Relaxed structures from a DFT study of Te on Sb's site at the Ga core of the 30° Shockley partial in GaSb (F-43m)

They can include metastable forms and reference structures, such as a clean host or a free molecule. Learned potentials proposed many of the starting structures, and made any amorphous part.

The defect in the perfect supercell (Ga288Sb287Te, charge -1), relaxed in r2SCAN:
576
Lattice="22.5373 -21.2484 0 22.5373 21.2484 0 0 0 17.3492" pbc="T T T"
Sb 22.54 -18.594 0.004
Ga 25.043 -17.71 0.004
Sb 17.531 -15.051 0.003
Sb 25.041 -15.055 0.002
Ga 20.034 -14.166 0.004
Ga 27.544 -14.173 0.004
Sb 12.523 -11.51 0.003
Sb 20.033 -11.511 0.002
Sb 27.537 -11.516 -0.001
Ga 15.026 -10.624 0.004
Ga 22.535 -10.625 0.002
Ga 30.039 -10.638 0.012
Sb 15.026 -7.97 0.003
Sb 22.535 -7.97 -0.001
Ga 10.018 -7.084 0.005
Ga 17.528 -7.083 0.003
Ga 25.035 -7.08 -0.001
Sb 10.018 -4.429 0.004
Sb 17.529 -4.428 0.001
Sb 40.07 -4.424 0.002
Ga 5.011 -3.543 0.005
Ga 12.521 -3.544 0.004
Ga 20.031 -3.541 0
Ga 27.536 -3.535 -0.001
Ga 35.067 -3.528 0.012
Sb 5.011 -0.888 0.004
Sb 12.522 -0.888 0.003
Sb 20.033 -0.886 0
Sb 35.061 -0.876 -0.001
Sb 42.574 -0.885 0.003
Ga 0.003 -0.001 0.005
Ga 7.514 -0.004 0.005
Ga 15.024 -0.002 0.003
Ga 22.535 0.001 -0.001
Ga 30.045 0.005 -0.001
Ga 37.567 0.004 0.003
Sb 7.514 2.652 0.003
Sb 15.026 2.654 0.001
Sb 22.538 2.656 -0.001
Sb 30.051 2.659 -0.001
Sb 37.566 2.658 0.001
Ga 10.017 3.535 0.003
Ga 17.529 3.538 0.001
Ga 25.04 3.543 0
Ga 32.554 3.544 0.002
Ga 40.069 3.542 0.004
Sb 10.015 6.192 0.002
Sb 17.532 6.194 0
Sb 25.043 6.197 0
Sb 32.556 6.198 0.001
Ga 20.035 7.081 0.001
Ga 27.546 7.083 0.002
Ga 35.059 7.083 0.004
Sb 12.532 9.739 0.014
Sb 20.038 9.736 0.001
Sb 27.548 9.738 0.002
Ga 22.541 10.624 0.003
Ga 30.051 10.624 0.004
Sb 15.031 13.271 0.015
Sb 22.539 13.279 0.002
Sb 30.052 13.278 0.003
Ga 17.54 14.172 -0.001
Ga 25.044 14.165 0.004
Sb 25.044 16.82 0.004
Ga 20.039 17.709 0.003
Ga 32.494 -7.042 0.09
Ga 21.288 -17.707 2.174
Sb 21.287 -15.052 2.171
Sb 28.795 -15.057 2.171
Ga 16.279 -14.165 2.172
Ga 23.789 -14.168 2.172
Sb 16.278 -11.511 2.171
Sb 23.788 -11.512 2.169
Sb 31.296 -11.52 2.173
Ga 11.27 -10.625 2.172
Ga 18.781 -10.624 2.172
Ga 26.289 -10.626 2.171
Sb 11.27 -7.97 2.173
Sb 18.781 -7.969 2.17
Sb 26.292 -7.971 2.163
Sb 33.821 -7.98 2.178
Ga 13.773 -7.084 2.173
Ga 21.283 -7.082 2.17
Ga 28.791 -7.078 2.172
Ga 36.317 -7.068 2.178
Sb 6.263 -4.429 2.173
Sb 13.774 -4.429 2.172
Sb 21.283 -4.427 2.168
Sb 28.794 -4.425 2.162
Sb 36.317 -4.418 2.173
Ga 8.766 -3.544 2.174
Ga 16.276 -3.542 2.171
Ga 23.784 -3.539 2.167
Ga 31.294 -3.538 2.172
Ga 38.823 -3.534 2.173
Sb 1.255 -0.888 2.172
Sb 8.766 -0.889 2.172
Sb 16.277 -0.887 2.17
Sb 23.788 -0.885 2.166
Sb 31.303 -0.884 2.162
Sb 38.819 -0.881 2.171
Ga 3.758 -0.003 2.174
Ga 11.269 -0.004 2.172
Ga 18.779 -0.001 2.17
Ga 26.289 0.003 2.167
Ga 33.806 0.005 2.171
Ga 41.324 0.003 2.173
Sb 3.757 2.652 2.172
Sb 11.27 2.652 2.171
Sb 18.782 2.654 2.169
Sb 26.294 2.657 2.167
Sb 33.808 2.658 2.169
Sb 41.322 2.657 2.171
Ga 6.26 3.535 2.173
Ga 13.772 3.539 2.171
Ga 21.285 3.541 2.169
Ga 28.797 3.543 2.169
Ga 36.312 3.543 2.172
Sb 13.773 6.196 2.167
Sb 21.287 6.196 2.169
Sb 28.799 6.197 2.17
Sb 36.312 6.197 2.171
Ga 8.761 7.071 2.173
Ga 16.277 7.078 2.168
Ga 23.79 7.083 2.17
Ga 31.302 7.083 2.171
Sb 16.281 9.735 2.17
Sb 23.792 9.738 2.17
Sb 31.303 9.738 2.172
Ga 11.257 10.612 2.177
Ga 18.785 10.624 2.169
Ga 26.295 10.624 2.172
Sb 18.782 13.279 2.169
Sb 26.295 13.278 2.171
Ga 21.287 14.167 2.172
Ga 28.799 14.164 2.173
Sb 21.288 16.821 2.171
Ga 23.793 17.706 2.174
Sb 22.54 -18.594 4.341
Ga 25.043 -17.71 4.342
Sb 17.531 -15.051 4.34
Sb 25.041 -15.055 4.34
Ga 20.034 -14.166 4.341
Ga 27.543 -14.17 4.341
Sb 12.522 -11.51 4.34
Sb 20.033 -11.511 4.339
Sb 27.542 -11.514 4.337
Ga 15.025 -10.625 4.341
Ga 22.535 -10.625 4.339
Ga 30.042 -10.627 4.341
Sb 15.026 -7.97 4.34
Sb 22.538 -7.969 4.336
Sb 30.046 -7.971 4.333
Ga 10.017 -7.084 4.343
Ga 17.528 -7.082 4.34
Ga 25.039 -7.081 4.335
Ga 32.542 -7.075 4.341
Sb 10.018 -4.429 4.341
Sb 17.528 -4.427 4.339
Sb 25.039 -4.427 4.333
Sb 32.555 -4.423 4.333
Sb 40.071 -4.425 4.339
Ga 5.01 -3.544 4.342
Ga 12.521 -3.543 4.342
Ga 20.03 -3.541 4.338
Ga 27.54 -3.538 4.334
Ga 35.057 -3.533 4.341
Sb 5.011 -0.889 4.341
Sb 12.522 -0.888 4.34
Sb 20.032 -0.886 4.337
Sb 27.545 -0.884 4.333
Sb 35.061 -0.881 4.337
Sb 42.574 -0.885 4.34
Ga 0.003 0 4.342
Ga 7.513 -0.004 4.342
Ga 15.024 -0.001 4.34
Ga 22.534 0.002 4.336
Ga 30.047 0.001 4.334
Ga 37.565 0.004 4.341
Sb 7.513 2.651 4.34
Sb 15.025 2.655 4.338
Sb 22.537 2.656 4.336
Sb 30.051 2.656 4.335
Sb 37.565 2.658 4.339
Ga 10.016 3.535 4.341
Ga 17.528 3.54 4.338
Ga 25.04 3.543 4.337
Ga 32.554 3.544 4.339
Ga 40.069 3.543 4.341
Sb 10.016 6.191 4.339
Sb 17.53 6.196 4.336
Sb 25.042 6.198 4.338
Sb 32.556 6.198 4.338
Ga 12.518 7.077 4.338
Ga 20.033 7.082 4.338
Ga 27.546 7.083 4.34
Ga 35.059 7.083 4.341
Sb 12.523 9.734 4.338
Sb 20.035 9.738 4.337
Sb 27.548 9.738 4.34
Ga 15.025 10.624 4.337
Ga 22.539 10.624 4.339
Ga 30.051 10.624 4.341
Sb 15.029 13.279 4.338
Sb 22.539 13.279 4.339
Sb 30.051 13.279 4.341
Ga 17.533 14.169 4.339
Ga 25.043 14.165 4.341
Sb 25.044 16.819 4.341
Ga 20.038 17.709 4.341
Ga 21.287 -17.707 6.511
Sb 21.286 -15.053 6.508
Sb 28.796 -15.056 6.507
Ga 16.278 -14.165 6.51
Ga 23.788 -14.168 6.509
Sb 16.278 -11.51 6.508
Sb 23.787 -11.512 6.506
Sb 31.3 -11.515 6.503
Ga 11.27 -10.624 6.51
Ga 18.78 -10.624 6.509
Ga 26.288 -10.625 6.506
Ga 33.8 -10.625 6.504
Sb 11.27 -7.97 6.51
Sb 18.782 -7.969 6.507
Sb 26.29 -7.97 6.502
Sb 33.806 -7.97 6.501
Ga 13.773 -7.084 6.51
Ga 21.285 -7.082 6.506
Ga 28.789 -7.079 6.5
Ga 36.308 -7.077 6.504
Sb 6.262 -4.43 6.51
Sb 13.774 -4.428 6.509
Sb 21.284 -4.428 6.504
Sb 28.794 -4.425 6.5
Sb 36.313 -4.424 6.503
Ga 8.766 -3.544 6.511
Ga 16.276 -3.541 6.509
Ga 23.785 -3.539 6.503
Ga 31.294 -3.536 6.5
Ga 38.817 -3.537 6.507
Sb 1.255 -0.887 6.509
Sb 8.766 -0.889 6.51
Sb 16.277 -0.886 6.507
Sb 23.788 -0.885 6.503
Sb 31.302 -0.882 6.502
Sb 38.818 -0.883 6.507
Ga 3.758 -0.003 6.511
Ga 11.269 -0.004 6.51
Ga 18.779 0 6.507
Ga 26.29 0.003 6.503
Ga 33.805 0.005 6.506
Ga 41.322 0.002 6.51
Sb 3.758 2.652 6.509
Sb 11.27 2.651 6.508
Sb 18.781 2.655 6.506
Sb 26.294 2.657 6.504
Sb 33.808 2.659 6.506
Sb 41.321 2.656 6.508
Ga 6.26 3.536 6.51
Ga 13.772 3.538 6.508
Ga 21.284 3.542 6.506
Ga 28.797 3.541 6.506
Ga 36.312 3.544 6.508
Sb 13.774 6.194 6.504
Sb 21.286 6.197 6.505
Sb 28.8 6.196 6.506
Sb 36.312 6.198 6.508
Ga 8.761 7.077 6.507
Ga 16.276 7.08 6.506
Ga 23.789 7.083 6.508
Ga 31.303 7.084 6.508
Sb 16.279 9.737 6.503
Sb 23.791 9.738 6.507
Sb 31.304 9.738 6.509
Ga 18.783 10.624 6.506
Ga 26.295 10.624 6.509
Sb 18.784 13.279 6.505
Sb 26.295 13.278 6.509
Ga 21.288 14.167 6.509
Ga 28.798 14.164 6.511
Sb 21.289 16.821 6.508
Ga 23.793 17.706 6.511
Sb 22.539 -18.594 8.678
Ga 25.042 -17.71 8.678
Sb 17.53 -15.051 8.677
Sb 25.041 -15.055 8.676
Ga 20.033 -14.166 8.678
Ga 27.542 -14.17 8.676
Sb 12.523 -11.51 8.677
Sb 20.032 -11.511 8.676
Sb 27.541 -11.514 8.672
Ga 15.026 -10.624 8.679
Ga 22.534 -10.625 8.676
Ga 30.041 -10.626 8.668
Sb 15.026 -7.97 8.677
Sb 22.536 -7.97 8.674
Sb 30.044 -7.97 8.666
Ga 10.018 -7.084 8.68
Ga 17.529 -7.083 8.677
Ga 25.037 -7.08 8.671
Ga 32.541 -7.075 8.665
Sb 10.018 -4.429 8.678
Sb 17.529 -4.428 8.675
Sb 25.038 -4.426 8.67
Sb 32.553 -4.422 8.666
Sb 40.071 -4.425 8.673
Ga 5.01 -3.544 8.68
Ga 12.521 -3.543 8.679
Ga 20.031 -3.541 8.674
Ga 27.538 -3.536 8.667
Ga 35.056 -3.533 8.668
Sb 5.01 -0.889 8.679
Sb 12.522 -0.888 8.677
Sb 20.033 -0.886 8.674
Sb 27.544 -0.882 8.67
Sb 35.06 -0.88 8.672
Sb 42.574 -0.885 8.677
Ga 0.003 -0.001 8.679
Ga 7.513 -0.004 8.68
Ga 15.024 -0.001 8.678
Ga 22.535 0.001 8.673
Ga 30.046 0.003 8.671
Ga 37.565 0.004 8.675
Sb 7.513 2.651 8.677
Sb 15.025 2.655 8.676
Sb 22.538 2.656 8.673
Sb 30.052 2.657 8.674
Sb 37.565 2.658 8.676
Ga 10.016 3.535 8.677
Ga 17.528 3.54 8.676
Ga 25.041 3.543 8.674
Ga 32.554 3.545 8.676
Ga 40.069 3.543 8.678
Sb 10.016 6.191 8.673
Sb 17.53 6.196 8.673
Sb 25.043 6.197 8.674
Sb 32.556 6.199 8.676
Ga 12.518 7.077 8.673
Ga 20.033 7.082 8.675
Ga 27.547 7.083 8.676
Ga 35.059 7.084 8.678
Sb 12.523 9.734 8.666
Sb 20.035 9.738 8.673
Sb 27.548 9.738 8.676
Ga 15.025 10.624 8.672
Ga 22.539 10.624 8.677
Ga 30.051 10.624 8.678
Sb 15.029 13.279 8.666
Sb 22.538 13.279 8.677
Sb 30.052 13.278 8.678
Ga 17.533 14.169 8.674
Ga 25.042 14.165 8.679
Sb 25.044 16.82 8.679
Ga 20.038 17.709 8.677
Ga 21.287 -17.708 10.848
Sb 21.286 -15.053 10.845
Sb 28.795 -15.057 10.843
Ga 16.278 -14.165 10.847
Ga 23.788 -14.168 10.846
Sb 16.278 -11.51 10.846
Sb 23.786 -11.513 10.843
Sb 31.295 -11.519 10.832
Ga 11.27 -10.624 10.847
Ga 18.781 -10.624 10.847
Ga 26.287 -10.626 10.84
Sb 11.271 -7.97 10.847
Sb 18.781 -7.969 10.844
Sb 26.289 -7.971 10.84
Sb 33.817 -7.977 10.823
Ga 13.774 -7.084 10.847
Ga 21.282 -7.082 10.843
Ga 28.788 -7.076 10.83
Ga 36.314 -7.069 10.828
Sb 6.263 -4.429 10.847
Sb 13.774 -4.429 10.846
Sb 21.283 -4.428 10.842
Sb 28.791 -4.423 10.836
Sb 36.316 -4.419 10.832
Ga 8.766 -3.544 10.848
Ga 16.276 -3.542 10.846
Ga 23.784 -3.539 10.84
Ga 31.292 -3.536 10.83
Ga 38.821 -3.534 10.841
Sb 1.254 -0.888 10.847
Sb 8.766 -0.888 10.847
Sb 16.277 -0.887 10.844
Sb 23.788 -0.885 10.84
Sb 31.303 -0.881 10.84
Sb 38.818 -0.882 10.843
Ga 3.758 -0.003 10.849
Ga 11.269 -0.004 10.847
Ga 18.78 -0.001 10.844
Ga 26.29 0.004 10.84
Ga 33.806 0.007 10.84
Ga 41.323 0.002 10.847
Sb 3.757 2.652 10.846
Sb 11.269 2.653 10.845
Sb 18.782 2.654 10.842
Sb 26.294 2.658 10.841
Sb 33.808 2.66 10.843
Sb 41.321 2.656 10.845
Ga 6.26 3.535 10.847
Ga 13.771 3.539 10.847
Ga 21.285 3.541 10.843
Ga 28.797 3.544 10.843
Ga 36.312 3.544 10.845
Sb 13.772 6.197 10.842
Sb 21.287 6.196 10.842
Sb 28.8 6.198 10.843
Sb 36.312 6.198 10.846
Ga 8.76 7.072 10.841
Ga 16.277 7.079 10.844
Ga 23.79 7.083 10.844
Ga 31.303 7.084 10.846
Sb 16.281 9.735 10.836
Sb 23.792 9.738 10.844
Sb 31.304 9.739 10.846
Ga 11.256 10.614 10.827
Ga 18.785 10.624 10.844
Ga 26.296 10.624 10.846
Sb 18.78 13.279 10.843
Sb 26.295 13.278 10.846
Ga 21.286 14.167 10.848
Ga 28.799 14.164 10.848
Sb 21.288 16.821 10.845
Ga 23.792 17.706 10.849
Ga 32.504 -7.049 12.932
Sb 22.539 -18.595 13.015
Ga 25.042 -17.711 13.016
Sb 17.531 -15.051 13.014
Sb 25.04 -15.056 13.014
Ga 20.034 -14.166 13.015
Ga 27.542 -14.173 13.012
Sb 12.523 -11.51 13.014
Sb 20.033 -11.511 13.014
Sb 27.535 -11.516 13.009
Ga 15.026 -10.625 13.016
Ga 22.535 -10.625 13.013
Ga 30.036 -10.636 12.994
Sb 15.026 -7.97 13.014
Sb 22.534 -7.97 13.011
Sb 30.027 -7.979 13.01
Ga 10.018 -7.084 13.017
Ga 17.528 -7.083 13.014
Ga 25.034 -7.081 13.008
Sb 10.018 -4.429 13.015
Sb 17.529 -4.428 13.013
Sb 25.037 -4.426 13.008
Sb 32.556 -4.404 13.01
Sb 40.069 -4.424 13.01
Ga 5.011 -3.543 13.017
Ga 12.522 -3.544 13.016
Ga 20.031 -3.541 13.012
Ga 27.536 -3.535 13.004
Ga 35.064 -3.526 12.994
Sb 5.011 -0.888 13.016
Sb 12.522 -0.888 13.014
Sb 20.033 -0.886 13.011
Sb 27.543 -0.882 13.008
Sb 35.06 -0.875 13.009
Sb 42.573 -0.885 13.015
Ga 0.003 -0.001 13.017
Ga 7.514 -0.004 13.017
Ga 15.025 -0.002 13.015
Ga 22.535 0.001 13.01
Ga 30.045 0.006 13.008
Ga 37.567 0.005 13.012
Sb 7.513 2.652 13.014
Sb 15.026 2.654 13.013
Sb 22.538 2.656 13.01
Sb 30.051 2.659 13.01
Sb 37.565 2.659 13.013
Ga 10.016 3.534 13.015
Ga 17.53 3.538 13.013
Ga 25.041 3.543 13.011
Ga 32.554 3.544 13.013
Ga 40.069 3.543 13.015
Sb 10.015 6.192 13.01
Sb 17.532 6.194 13.01
Sb 25.043 6.197 13.012
Sb 32.556 6.198 13.013
Ga 12.517 7.073 13.015
Ga 20.036 7.081 13.013
Ga 27.546 7.083 13.013
Ga 35.06 7.084 13.016
Sb 12.531 9.738 12.986
Sb 20.038 9.736 13.01
Sb 27.548 9.738 13.014
Ga 15.039 10.613 13.013
Ga 22.541 10.624 13.014
Ga 30.051 10.624 13.016
Sb 15.028 13.269 12.987
Sb 22.54 13.279 13.014
Sb 30.052 13.279 13.015
Ga 17.536 14.172 13.016
Ga 25.044 14.165 13.016
Sb 25.044 16.82 13.016
Ga 20.039 17.709 13.016
Ga 21.287 -17.708 15.186
Sb 21.286 -15.053 15.183
Sb 28.796 -15.054 15.181
Ga 16.279 -14.165 15.184
Ga 23.789 -14.168 15.184
Sb 16.278 -11.511 15.183
Sb 23.787 -11.513 15.181
Sb 31.274 -11.512 15.175
Ga 11.27 -10.624 15.184
Ga 18.781 -10.624 15.184
Ga 26.288 -10.627 15.18
Sb 11.27 -7.97 15.184
Sb 18.78 -7.969 15.181
Sb 26.283 -7.971 15.177
Te 33.807 -7.97 15.182
Ga 13.774 -7.084 15.184
Ga 21.282 -7.082 15.181
Ga 28.777 -7.07 15.174
Ga 36.41 -7.042 15.178
Sb 6.263 -4.429 15.185
Sb 13.774 -4.429 15.184
Sb 21.283 -4.428 15.179
Sb 28.787 -4.42 15.174
Sb 36.302 -4.4 15.175
Ga 8.766 -3.544 15.185
Ga 16.276 -3.542 15.183
Ga 23.784 -3.539 15.178
Ga 31.283 -3.528 15.174
Ga 38.825 -3.538 15.182
Sb 1.255 -0.887 15.184
Sb 8.766 -0.889 15.184
Sb 16.278 -0.887 15.182
Sb 23.788 -0.885 15.178
Sb 31.301 -0.876 15.176
Sb 38.816 -0.883 15.181
Ga 3.759 -0.002 15.186
Ga 11.269 -0.005 15.184
Ga 18.78 -0.001 15.181
Ga 26.289 0.003 15.178
Ga 33.806 0.006 15.18
Ga 41.322 0 15.185
Sb 3.758 2.653 15.183
Sb 11.27 2.651 15.182
Sb 18.782 2.654 15.18
Sb 26.294 2.658 15.179
Sb 33.808 2.659 15.181
Sb 41.321 2.655 15.183
Ga 6.261 3.537 15.185
Ga 13.772 3.536 15.183
Ga 21.285 3.541 15.181
Ga 28.797 3.544 15.18
Ga 36.312 3.544 15.183
Sb 13.775 6.194 15.179
Sb 21.288 6.196 15.18
Sb 28.8 6.198 15.181
Sb 36.312 6.198 15.183
Ga 8.765 7.071 15.182
Ga 16.28 7.073 15.181
Ga 23.791 7.083 15.182
Ga 31.303 7.084 15.183
Sb 16.288 9.731 15.178
Sb 23.792 9.738 15.182
Sb 31.304 9.738 15.183
Ga 11.263 10.516 15.177
Ga 18.791 10.623 15.181
Ga 26.296 10.624 15.184
Sb 18.785 13.278 15.18
Sb 26.296 13.278 15.184
Ga 21.29 14.167 15.184
Ga 28.799 14.164 15.185
Sb 21.289 16.821 15.183
Ga 23.794 17.707 15.186
Sb 30.026 -7.982 17.335
Sb 25.037 -4.426 17.346
Sb 32.558 -4.402 17.335
Sb 27.543 -0.882 17.346
Ga 12.518 7.072 17.347
Ga 15.04 10.615 17.345
